Relaxed structures from a DFT study of S at the coincidence interface of Ru(0001) with Si-terminated 3C-SiC(111)

They can include metastable forms and reference structures, such as a clean host or a free molecule. Learned potentials proposed many of the starting structures, and made any amorphous part.

A periodic cell (C36Ru83SSi36), relaxed in r2SCAN with the first 30 atoms held:
156
Lattice="8.1126 4.6838 0 -8.1126 4.6838 0 0 0 25.0647" pbc="T T T"
Si 0.049 0.054 21.236
Si -2.673 1.611 21.236
Si 2.736 1.611 21.236
Si -5.365 3.158 21.236
Si 0.044 3.159 21.236
Si 5.453 3.158 21.236
Si -2.655 4.737 21.236
Si 2.754 4.737 21.236
Si 0.032 6.295 21.236
C 0.943 1.608 21.711
C -1.761 6.291 21.711
C 3.647 6.291 21.711
C -1.761 3.169 21.886
C 3.648 3.169 21.886
C -4.466 4.73 21.921
C 0.943 4.73 21.921
C 6.351 4.73 21.921
C 0.943 7.853 21.886
Ru -1.768 1.61 23.75
Ru 0.943 1.608 23.803
Ru -5.817 3.943 23.75
Ru -0.408 3.943 23.75
Ru 5 3.943 23.75
Ru -3.108 3.953 23.75
Ru 2.301 3.953 23.75
Ru -4.472 6.295 23.75
Ru -1.761 6.291 23.803
Ru 0.937 6.294 23.75
Ru 3.647 6.291 23.803
Ru -0.404 8.637 23.75
Ru -3.104 2.396 0.762
Ru -0.418 2.392 0.759
Ru 2.303 2.396 0.759
Ru -7.167 4.721 0.76
Ru -4.465 4.731 0.766
Ru -1.758 4.719 0.762
Ru 0.943 4.73 0.767
Ru 3.65 4.719 0.763
Ru 6.352 4.731 0.767
Ru -3.124 7.075 0.762
Ru -0.4 7.08 0.761
Ru 2.285 7.076 0.762
Ru -1.76 1.606 2.88
Ru 0.944 1.608 2.91
Ru -5.815 3.95 2.881
Ru -0.408 3.949 2.884
Ru 5.002 3.948 2.881
Ru -3.113 3.953 2.88
Ru 2.295 3.952 2.88
Ru -4.466 6.291 2.883
Ru -1.76 6.291 2.896
Ru 0.942 6.29 2.88
Ru 3.648 6.292 2.896
Ru -0.409 8.636 2.882
Ru -3.115 2.393 5.019
Ru -0.417 2.393 5.015
Ru 2.304 2.393 5.015
Ru -7.17 4.72 5.016
Ru -4.462 4.73 5.031
Ru -1.762 4.731 5.021
Ru 0.942 4.734 5.032
Ru 3.653 4.729 5.019
Ru 6.349 4.728 5.031
Ru -3.111 7.073 5.021
Ru -0.41 7.071 5.02
Ru 2.293 7.069 5.019
Ru -1.773 1.596 7.141
Ru 0.944 1.608 7.134
Ru -5.798 3.947 7.141
Ru -0.412 3.965 7.147
Ru 2.292 3.967 7.14
Ru -4.45 6.29 7.146
Ru -0.419 8.622 7.147
Ru 5.005 3.946 7.173
Ru -3.109 3.955 7.172
Ru -1.761 6.292 7.181
Ru 0.938 6.292 7.172
Ru 3.648 6.291 7.162
Ru -0.435 2.387 9.194
Ru 2.307 2.415 9.194
Ru -7.153 4.708 9.194
Ru -3.125 2.401 9.266
Ru -4.466 4.742 9.28
Ru -1.743 4.731 9.306
Ru 0.938 4.726 9.28
Ru 3.664 4.735 9.268
Ru 6.363 4.73 9.281
Ru -3.12 7.058 9.307
Ru -0.418 7.087 9.305
Ru 2.292 7.057 9.266
S 0.944 1.605 11.069
Ru -1.894 1.622 11.35
Ru -5.759 3.828 11.349
Ru -0.303 3.746 11.382
Ru 5.049 3.885 11.361
Ru -3.08 4.025 11.361
Ru 2.374 4.06 11.35
Ru -4.694 6.304 11.382
Ru 0.864 6.285 11.361
Ru 3.648 6.291 11.388
Ru -0.283 8.825 11.382
Ru -1.76 6.291 11.47
Si -2.616 1.604 13.687
Si -5.389 3.211 13.687
Si 0.016 3.21 13.728
Si 5.427 3.221 13.683
Si -8.095 4.687 13.728
Si -2.697 4.684 13.682
Si 2.719 4.69 13.687
Si -5.319 6.292 13.728
Si 0.098 6.284 13.682
C -1.761 6.291 14.22
C 3.647 6.291 14.244
C 0.943 1.607 14.27
C -1.77 3.17 14.387
C 3.653 3.174 14.387
C -4.466 4.726 14.393
C 0.946 4.731 14.393
C 6.348 4.732 14.393
C 0.945 7.844 14.387
Si 0.943 1.607 16.192
Si -1.766 3.168 16.248
Si 3.649 3.172 16.248
Si -1.761 6.291 16.18
Si 3.647 6.291 16.191
Si 0.945 7.849 16.248
Si -4.467 4.726 16.251
Si 0.946 4.73 16.251
Si 6.349 4.733 16.251
C -0.849 1.61 16.848
C -3.572 3.156 16.848
C 1.841 3.158 16.848
C -6.276 4.738 16.848
C -0.868 4.742 16.839
C 4.541 4.743 16.848
C -3.55 6.292 16.839
C 1.859 6.291 16.848
C -0.867 7.84 16.839
Si -0.852 1.609 18.73
Si -3.569 3.16 18.731
Si 1.841 3.161 18.73
Si -6.273 4.737 18.73
Si -0.866 4.739 18.727
Si 4.543 4.739 18.732
Si -3.554 6.292 18.727
Si 1.855 6.292 18.731
Si -0.865 7.843 18.727
C 0.029 0.031 19.342
C -2.644 1.605 19.345
C 2.765 1.605 19.342
C -5.374 3.186 19.345
C 0.034 3.187 19.342
C 5.443 3.186 19.341
C -2.674 4.715 19.341
C 2.734 4.715 19.345
C 0.06 6.289 19.341

A periodic cell (C36Ru83SSi36), relaxed in r2SCAN with the first 30 atoms held:
156
Lattice="8.1126 4.6838 0 -8.1126 4.6838 0 0 0 25.0647" pbc="T T T"
Si 0.049 0.054 21.236
Si -2.673 1.611 21.236
Si 2.736 1.611 21.236
Si -5.365 3.158 21.236
Si 0.044 3.159 21.236
Si 5.453 3.158 21.236
Si -2.655 4.737 21.236
Si 2.754 4.737 21.236
Si 0.032 6.295 21.236
C 0.943 1.608 21.711
C -1.761 6.291 21.711
C 3.647 6.291 21.711
C -1.761 3.169 21.886
C 3.648 3.169 21.886
C -4.466 4.73 21.921
C 0.943 4.73 21.921
C 6.351 4.73 21.921
C 0.943 7.853 21.886
Ru -1.768 1.61 23.75
Ru 0.943 1.608 23.803
Ru -5.817 3.943 23.75
Ru -0.408 3.943 23.75
Ru 5 3.943 23.75
Ru -3.108 3.953 23.75
Ru 2.301 3.953 23.75
Ru -4.472 6.295 23.75
Ru -1.761 6.291 23.803
Ru 0.937 6.294 23.75
Ru 3.647 6.291 23.803
Ru -0.404 8.637 23.75
Ru -3.107 2.397 0.766
Ru -0.421 2.395 0.763
Ru 2.302 2.398 0.765
Ru -7.169 4.721 0.764
Ru -4.466 4.733 0.772
Ru -1.759 4.72 0.764
Ru 0.94 4.732 0.77
Ru 3.648 4.721 0.767
Ru 6.351 4.732 0.772
Ru -3.124 7.078 0.767
Ru -0.402 7.082 0.767
Ru 2.283 7.079 0.767
Ru -1.764 1.613 2.886
Ru 0.941 1.613 2.912
Ru -5.82 3.955 2.891
Ru -3.116 3.958 2.891
Ru -0.412 3.952 2.905
Ru 2.29 3.956 2.889
Ru 4.996 3.953 2.894
Ru -4.472 6.297 2.89
Ru -1.763 6.297 2.904
Ru 0.94 6.294 2.892
Ru 3.645 6.298 2.905
Ru -0.412 8.639 2.892
Ru -3.12 2.4 5.034
Ru -0.416 2.398 5.032
Ru 2.296 2.401 5.039
Ru -7.173 4.734 5.029
Ru -1.767 4.737 5.03
Ru 3.642 4.736 5.034
Ru 6.345 4.735 5.048
Ru -3.12 7.083 5.031
Ru -0.409 7.079 5.042
Ru 2.286 7.081 5.032
Ru -4.471 4.741 5.052
Ru 0.938 4.74 5.052
Ru -1.768 1.623 7.146
Ru 0.944 1.624 7.163
Ru -5.827 3.966 7.17
Ru -3.121 3.961 7.17
Ru -0.417 3.961 7.186
Ru 2.284 3.951 7.177
Ru 4.989 3.959 7.176
Ru -4.472 6.316 7.184
Ru -1.764 6.31 7.171
Ru 0.939 6.305 7.186
Ru 3.642 6.31 7.182
Ru -0.412 8.634 7.177
Ru -3.127 2.411 9.284
Ru -0.396 2.364 9.277
Ru 2.249 2.405 9.319
Ru 6.35 4.745 9.259
Ru -7.181 4.767 9.259
Ru -4.483 4.755 9.282
Ru -1.781 4.774 9.281
Ru 0.937 4.755 9.303
Ru 3.641 4.761 9.275
Ru -3.105 7.084 9.294
Ru -0.421 7.083 9.321
Ru 2.297 7.092 9.287
S -0.634 3.676 11.174
Ru 4.998 3.916 11.338
Ru -1.859 1.558 11.352
Ru -5.813 3.919 11.355
Ru -3.111 4.032 11.372
Ru 2.386 4.046 11.36
Ru -4.535 6.323 11.351
Ru 0.91 6.343 11.378
Ru 3.638 6.36 11.436
Ru -0.38 8.741 11.351
Ru -1.796 6.412 11.491
Ru 0.854 1.859 11.845
Si -2.612 1.577 13.654
Si -5.388 3.21 13.662
Si 5.417 3.22 13.662
Si -2.711 4.688 13.67
Si 2.74 4.682 13.657
Si -5.279 6.28 13.675
Si 0.102 6.302 13.666
Si 0.008 9.333 13.67
Si 0.068 3.143 13.803
C -1.76 6.285 14.204
C 3.654 6.285 14.231
C 0.973 1.55 14.251
C -1.735 3.162 14.322
C 0.941 4.707 14.333
C 3.651 3.166 14.378
C -4.461 4.716 14.387
C 6.352 4.719 14.38
C 0.952 7.839 14.381
Si 0.956 1.585 16.2
Si -1.753 3.162 16.214
Si 3.654 3.163 16.234
Si -4.459 4.722 16.24
Si 0.946 4.72 16.222
Si 6.353 4.72 16.235
Si -1.758 6.288 16.168
Si 3.654 6.283 16.172
Si 0.947 7.842 16.236
C -0.84 1.601 16.824
C -3.557 3.148 16.823
C 1.841 3.148 16.826
C -6.267 4.726 16.842
C -0.863 4.735 16.817
C 4.545 4.735 16.835
C -3.545 6.286 16.831
C 1.861 6.278 16.824
C -0.862 7.832 16.831
Si -0.848 1.604 18.721
Si -3.56 3.154 18.718
Si 1.842 3.156 18.722
Si -6.269 4.731 18.729
Si -0.862 4.734 18.717
Si 4.546 4.734 18.723
Si -3.55 6.288 18.722
Si 1.856 6.283 18.719
Si -0.863 7.839 18.722
C 0.033 0.028 19.335
C -2.64 1.601 19.335
C 2.767 1.601 19.335
C -5.369 3.178 19.331
C 0.036 3.183 19.333
C 5.445 3.182 19.336
C -2.67 4.711 19.333
C 2.737 4.71 19.335
C 0.063 6.284 19.333

A periodic cell (C36Ru83SSi36), relaxed in r2SCAN with the first 30 atoms held:
156
Lattice="8.1126 4.6838 0 -8.1126 4.6838 0 0 0 25.0647" pbc="T T T"
Si 0.049 0.054 21.236
Si -2.673 1.611 21.236
Si 2.736 1.611 21.236
Si -5.365 3.158 21.236
Si 0.044 3.159 21.236
Si 5.453 3.158 21.236
Si -2.655 4.737 21.236
Si 2.754 4.737 21.236
Si 0.032 6.295 21.236
C 0.943 1.608 21.711
C -1.761 6.291 21.711
C 3.647 6.291 21.711
C -1.761 3.169 21.886
C 3.648 3.169 21.886
C -4.466 4.73 21.921
C 0.943 4.73 21.921
C 6.351 4.73 21.921
C 0.943 7.853 21.886
Ru -1.768 1.61 23.75
Ru 0.943 1.608 23.803
Ru -5.817 3.943 23.75
Ru -0.408 3.943 23.75
Ru 5 3.943 23.75
Ru -3.108 3.953 23.75
Ru 2.301 3.953 23.75
Ru -4.472 6.295 23.75
Ru -1.761 6.291 23.803
Ru 0.937 6.294 23.75
Ru 3.647 6.291 23.803
Ru -0.404 8.637 23.75
Ru -3.103 2.396 0.768
Ru -0.42 2.393 0.77
Ru 2.306 2.396 0.766
Ru -7.165 4.719 0.768
Ru -4.464 4.731 0.772
Ru -1.758 4.72 0.77
Ru 0.944 4.731 0.771
Ru 3.652 4.721 0.768
Ru 6.352 4.731 0.772
Ru -3.121 7.076 0.771
Ru -0.399 7.08 0.766
Ru 2.287 7.076 0.771
Ru -1.762 1.607 2.901
Ru 0.947 1.607 2.908
Ru -5.811 3.95 2.897
Ru -3.111 3.95 2.896
Ru -0.407 3.953 2.9
Ru 2.298 3.952 2.891
Ru 5.004 3.951 2.897
Ru -4.462 6.29 2.895
Ru -1.757 6.293 2.912
Ru 0.944 6.292 2.894
Ru 3.653 6.292 2.911
Ru -0.409 8.637 2.893
Ru -3.109 2.394 5.044
Ru -0.408 2.39 5.04
Ru 2.312 2.397 5.025
Ru -7.168 4.716 5.025
Ru -1.768 4.733 5.035
Ru 0.958 4.737 5.04
Ru 3.652 4.728 5.035
Ru -3.109 7.076 5.037
Ru -0.403 7.077 5.037
Ru 2.3 7.076 5.036
Ru -4.46 4.731 5.063
Ru 6.359 4.726 5.055
Ru 0.99 1.585 7.133
Ru -1.775 1.603 7.189
Ru -3.113 3.942 7.192
Ru 2.314 3.94 7.189
Ru -5.822 3.954 7.188
Ru -0.41 3.992 7.156
Ru 4.997 3.958 7.189
Ru -4.455 6.298 7.187
Ru -1.751 6.299 7.183
Ru 0.949 6.303 7.176
Ru 3.652 6.285 7.19
Ru -0.402 8.622 7.2
S -0.31 2.424 8.883
Ru -3.156 2.377 9.34
Ru 2.289 2.36 9.324
Ru -7.174 4.745 9.341
Ru -4.46 4.726 9.291
Ru 0.983 4.743 9.293
Ru 3.649 4.733 9.319
Ru 6.346 4.702 9.338
Ru -1.796 4.759 9.328
Ru -0.407 7.047 9.323
Ru -3.091 7.069 9.312
Ru 2.304 7.06 9.303
Ru -0.375 3.723 11.253
Ru -1.723 1.629 11.395
Ru -5.775 3.887 11.36
Ru 5.03 3.882 11.374
Ru -3.1 3.977 11.368
Ru 2.311 3.957 11.372
Ru -4.459 6.265 11.361
Ru 0.933 6.252 11.369
Ru -0.392 8.645 11.373
Ru -1.735 6.252 11.518
Ru 3.65 6.252 11.513
Ru 1.053 1.502 11.829
Si -2.605 1.594 13.648
Si -0.006 3.254 13.631
Si -5.394 3.221 13.667
Si 5.422 3.218 13.674
Si -2.703 4.68 13.668
Si 2.702 4.679 13.664
Si -5.302 6.291 13.69
Si 0.101 6.294 13.668
Si 0.001 9.358 13.69
C 0.93 1.625 14.211
C -1.763 6.29 14.209
C 3.647 6.288 14.197
C -1.77 3.167 14.355
C 3.646 3.171 14.371
C -4.47 4.729 14.381
C 0.934 4.734 14.37
C 6.343 4.73 14.378
C 0.944 7.853 14.37
Si 0.938 1.611 16.165
Si -1.765 3.166 16.22
Si 3.646 3.169 16.232
Si -4.468 4.729 16.237
Si 0.938 4.729 16.226
Si 6.347 4.73 16.235
Si -1.762 6.289 16.17
Si 3.647 6.289 16.166
Si 0.942 7.851 16.232
C -0.848 1.609 16.825
C -3.573 3.154 16.826
C 1.835 3.156 16.825
C -6.281 4.745 16.826
C -0.871 4.739 16.825
C 4.538 4.741 16.83
C -3.551 6.292 16.829
C 1.857 6.29 16.825
C -0.868 7.839 16.828
Si -0.851 1.609 18.718
Si -3.57 3.159 18.718
Si 1.838 3.16 18.718
Si -6.276 4.74 18.719
Si -0.867 4.737 18.718
Si 4.541 4.739 18.721
Si -3.554 6.292 18.72
Si 1.854 6.291 18.718
Si -0.866 7.843 18.719
C 0.028 0.031 19.335
C -2.645 1.605 19.335
C 2.764 1.606 19.334
C -5.376 3.186 19.334
C 0.033 3.186 19.334
C 5.442 3.186 19.335
C -2.675 4.714 19.335
C 2.733 4.714 19.335
C 0.059 6.288 19.333

A periodic cell (C36Ru84SSi36), relaxed in r2SCAN with the first 30 atoms held:
157
Lattice="8.1126 4.6838 0 -8.1126 4.6838 0 0 0 25.0647" pbc="T T T"
Si 0.049 0.054 21.236
Si -2.673 1.611 21.236
Si 2.736 1.611 21.236
Si -5.365 3.158 21.236
Si 0.044 3.159 21.236
Si 5.453 3.158 21.236
Si -2.655 4.737 21.236
Si 2.754 4.737 21.236
Si 0.032 6.295 21.236
C 0.943 1.608 21.711
C -1.761 6.291 21.711
C 3.647 6.291 21.711
C -1.761 3.169 21.886
C 3.648 3.169 21.886
C -4.466 4.73 21.921
C 0.943 4.73 21.921
C 6.351 4.73 21.921
C 0.943 7.853 21.886
Ru -1.768 1.61 23.75
Ru 0.943 1.608 23.803
Ru -5.817 3.943 23.75
Ru -0.408 3.943 23.75
Ru 5 3.943 23.75
Ru -3.108 3.953 23.75
Ru 2.301 3.953 23.75
Ru -4.472 6.295 23.75
Ru -1.761 6.291 23.803
Ru 0.937 6.294 23.75
Ru 3.647 6.291 23.803
Ru -0.404 8.637 23.75
Ru -3.104 2.396 0.752
Ru -0.419 2.392 0.756
Ru 2.303 2.397 0.755
Ru -7.167 4.721 0.756
Ru -4.466 4.732 0.759
Ru -1.758 4.719 0.753
Ru 0.943 4.731 0.759
Ru 3.649 4.72 0.753
Ru 6.352 4.732 0.759
Ru -3.124 7.076 0.753
Ru -0.4 7.081 0.752
Ru 2.285 7.077 0.752
Ru -1.762 1.612 2.869
Ru 0.944 1.609 2.881
Ru -5.82 3.948 2.869
Ru -0.412 3.949 2.869
Ru 4.998 3.948 2.862
Ru -3.111 3.952 2.861
Ru 2.298 3.951 2.869
Ru -4.465 6.295 2.869
Ru -1.761 6.292 2.879
Ru 0.942 6.294 2.861
Ru 3.647 6.293 2.877
Ru -0.407 8.634 2.868
Ru -3.117 2.393 4.996
Ru -0.418 2.396 5.001
Ru 2.304 2.394 5.001
Ru -7.172 4.721 5.002
Ru -4.46 4.729 4.984
Ru -1.768 4.733 4.997
Ru 0.942 4.738 4.984
Ru 3.651 4.732 4.995
Ru 6.346 4.729 4.984
Ru -3.109 7.079 4.996
Ru -0.408 7.067 4.997
Ru 2.293 7.071 4.996
Ru -1.794 1.584 7.101
Ru 0.942 1.61 7.102
Ru -5.777 3.938 7.101
Ru -3.119 3.952 7.133
Ru -0.406 4.005 7.1
Ru 2.29 3.992 7.1
Ru 5.004 3.958 7.135
Ru -4.42 6.267 7.099
Ru -1.762 6.294 7.147
Ru 0.947 6.289 7.133
Ru 3.646 6.293 7.14
Ru -0.456 8.61 7.099
Ru -0.569 2.493 9.12
Ru 2.463 2.478 9.119
Ru -7.178 4.544 9.119
Ru -3.138 2.386 9.263
Ru -4.468 4.741 9.28
Ru 0.94 4.727 9.28
Ru 6.36 4.734 9.28
Ru -1.776 4.753 9.286
Ru 3.655 4.756 9.265
Ru -3.088 7.077 9.287
Ru -0.421 7.051 9.285
Ru 2.311 7.057 9.264
S 0.944 1.61 10.319
Ru -1.838 1.617 11.362
Ru -5.785 3.883 11.362
Ru -0.402 3.937 11.367
Ru 5.032 3.928 11.359
Ru -3.107 3.992 11.359
Ru 2.338 4.013 11.363
Ru -4.482 6.295 11.368
Ru -1.761 6.295 11.434
Ru 0.906 6.279 11.359
Ru 3.647 6.294 11.398
Ru -0.4 8.649 11.368
Ru 0.945 1.612 12.351
Si -2.603 1.604 13.684
Si -5.395 3.222 13.684
Si 5.424 3.22 13.684
Si -2.695 4.682 13.684
Si 2.712 4.68 13.684
Si 0.098 6.288 13.684
Si 0.001 3.241 13.819
Si -5.285 6.289 13.82
Si -0.002 9.344 13.817
C -1.762 6.291 14.235
C 3.646 6.291 14.235
C -1.78 3.173 14.412
C 3.659 3.183 14.412
C -4.454 4.716 14.419
C 0.948 4.747 14.419
C 6.333 4.727 14.418
C 0.948 7.835 14.411
C 0.942 1.607 14.475
Si -1.762 6.291 16.189
Si 3.647 6.291 16.192
Si 0.943 1.608 16.294
Si -1.769 3.167 16.272
Si 3.649 3.176 16.272
Si -4.464 4.723 16.275
Si 0.948 4.735 16.275
Si 6.344 4.732 16.275
Si 0.947 7.847 16.271
C -0.861 1.609 16.886
C -3.573 3.151 16.862
C 1.845 3.169 16.887
C -6.269 4.729 16.886
C -0.868 4.743 16.852
C 4.538 4.747 16.862
C -3.55 6.292 16.852
C 1.863 6.292 16.862
C -0.867 7.839 16.852
Si -3.57 3.157 18.742
Si -0.866 4.74 18.736
Si 4.541 4.741 18.742
Si -3.553 6.292 18.736
Si 1.857 6.292 18.742
Si -0.865 7.843 18.736
Si -0.859 1.608 18.754
Si 1.844 3.168 18.754
Si -6.269 4.731 18.754
C 5.442 3.187 19.346
C -2.675 4.714 19.346
C 0.061 6.289 19.346
C 0.029 0.029 19.351
C -2.648 1.605 19.356
C 2.767 1.605 19.351
C -5.372 3.183 19.356
C 0.033 3.188 19.351
C 2.736 4.719 19.356

A periodic cell (C36Ru83SSi36), relaxed in r2SCAN with the first 30 atoms held:
156
Lattice="8.1126 4.6838 0 -8.1126 4.6838 0 0 0 25.0647" pbc="T T T"
Si 0.049 0.054 21.236
Si -2.673 1.611 21.236
Si 2.736 1.611 21.236
Si -5.365 3.158 21.236
Si 0.044 3.159 21.236
Si 5.453 3.158 21.236
Si -2.655 4.737 21.236
Si 2.754 4.737 21.236
Si 0.032 6.295 21.236
C 0.943 1.608 21.711
C -1.761 6.291 21.711
C 3.647 6.291 21.711
C -1.761 3.169 21.886
C 3.648 3.169 21.886
C -4.466 4.73 21.921
C 0.943 4.73 21.921
C 6.351 4.73 21.921
C 0.943 7.853 21.886
Ru -1.768 1.61 23.75
Ru 0.943 1.608 23.803
Ru -5.817 3.943 23.75
Ru -0.408 3.943 23.75
Ru 5 3.943 23.75
Ru -3.108 3.953 23.75
Ru 2.301 3.953 23.75
Ru -4.472 6.295 23.75
Ru -1.761 6.291 23.803
Ru 0.937 6.294 23.75
Ru 3.647 6.291 23.803
Ru -0.404 8.637 23.75
Ru -3.103 2.397 0.768
Ru -0.419 2.393 0.768
Ru 2.305 2.397 0.768
Ru -7.167 4.718 0.768
Ru -4.465 4.731 0.772
Ru -1.758 4.719 0.768
Ru 0.944 4.731 0.776
Ru 3.649 4.719 0.769
Ru 6.352 4.731 0.776
Ru -3.125 7.077 0.768
Ru -0.399 7.079 0.768
Ru 2.284 7.077 0.768
Ru -1.761 1.608 2.896
Ru 0.944 1.607 2.907
Ru -5.818 3.948 2.9
Ru -0.409 3.95 2.898
Ru 5 3.949 2.896
Ru -3.112 3.951 2.897
Ru 2.295 3.951 2.897
Ru -4.465 6.292 2.899
Ru -1.762 6.292 2.908
Ru 0.944 6.292 2.896
Ru 3.648 6.292 2.908
Ru -0.409 8.636 2.895
Ru -3.11 2.381 5.035
Ru -0.409 2.391 5.039
Ru 2.291 2.394 5.036
Ru -7.179 4.734 5.035
Ru -1.754 4.734 5.035
Ru 3.646 4.729 5.038
Ru -3.107 7.078 5.035
Ru -0.405 7.073 5.038
Ru 2.294 7.064 5.034
Ru -4.465 4.731 5.056
Ru 0.943 4.731 5.054
Ru 6.352 4.73 5.051
Ru -1.748 1.613 7.182
Ru 0.935 1.615 7.2
Ru -5.864 3.929 7.158
Ru -3.073 3.922 7.159
Ru -0.416 3.948 7.19
Ru 2.302 3.944 7.189
Ru 4.99 3.959 7.183
Ru -4.458 6.34 7.16
Ru -1.75 6.298 7.201
Ru 0.945 6.299 7.189
Ru 3.647 6.281 7.2
Ru -0.412 8.621 7.182
S -4.472 4.724 8.822
Ru -3.106 2.347 9.339
Ru -0.402 2.395 9.323
Ru 2.273 2.388 9.342
Ru -7.211 4.748 9.339
Ru 0.944 4.732 9.284
Ru 3.641 4.732 9.324
Ru 6.352 4.732 9.289
Ru -1.749 4.751 9.342
Ru -3.077 7.102 9.339
Ru -0.405 7.066 9.324
Ru 2.308 7.051 9.34
Ru -1.793 1.584 11.374
Ru -0.366 3.936 11.373
Ru 5.042 3.938 11.374
Ru -5.697 3.959 11.353
Ru -3.175 4.048 11.359
Ru 2.289 3.993 11.372
Ru -4.516 6.192 11.358
Ru 0.912 6.265 11.373
Ru -0.415 8.677 11.375
Ru 0.94 1.611 11.534
Ru -1.753 6.298 11.531
Ru 3.649 6.285 11.536
Si -2.605 1.603 13.673
Si -5.419 3.229 13.65
Si 0.02 3.225 13.671
Si 5.426 3.224 13.673
Si -8.106 4.686 13.673
Si -2.686 4.658 13.652
Si 2.709 4.686 13.671
Si -5.291 6.31 13.652
Si 0.1 6.284 13.671
C 0.952 1.611 14.198
C -1.764 6.284 14.197
C 3.64 6.3 14.195
C -1.756 3.164 14.366
C 3.65 3.178 14.366
C -4.465 4.732 14.361
C 0.943 4.732 14.385
C 6.351 4.732 14.383
C 0.935 7.853 14.365
Si 0.947 1.608 16.166
Si -1.758 3.168 16.227
Si 3.647 3.173 16.226
Si -4.465 4.731 16.221
Si 0.943 4.731 16.237
Si 6.351 4.731 16.237
Si -1.763 6.289 16.166
Si 3.645 6.296 16.166
Si 0.941 7.852 16.226
C -0.842 1.609 16.828
C -3.57 3.157 16.823
C 1.839 3.156 16.828
C -6.276 4.742 16.824
C -0.869 4.742 16.828
C 4.539 4.746 16.827
C -3.55 6.293 16.824
C 1.859 6.295 16.828
C -0.868 7.838 16.827
Si -0.848 1.609 18.719
Si -3.569 3.16 18.716
Si 1.84 3.159 18.72
Si -6.273 4.739 18.717
Si -0.866 4.739 18.72
Si 4.542 4.741 18.719
Si -3.554 6.292 18.717
Si 1.855 6.293 18.719
Si -0.865 7.843 18.719
C 0.03 0.031 19.334
C -2.643 1.606 19.334
C 2.765 1.605 19.334
C -5.374 3.187 19.334
C 0.035 3.187 19.335
C 5.442 3.187 19.334
C -2.675 4.715 19.334
C 2.734 4.715 19.335
C 0.061 6.289 19.335
